Computed values

## cubic InP (F-43m), O_P at the P core of the 30° Shockley partial dislocation, Burgers vector 1/6⟨112⟩, line along ⟨110⟩, glide plane (111), core structure: glide set, with its core atoms paired along the line, one defect per 16.7 Å of line
DFT-r2SCAN results
d$_{NN}$(O) at the dislocation core, q = -1: 2.14 Å
q_Löwdin(O) at the dislocation core, defect charge q = -1: -0.76 e
core-centre distance of the minimum-energy site, charge -1: 0.7 Å
excess Voronoi cell volume in the defect-free core at its preferred segregation site (charge state -1): -4.3 %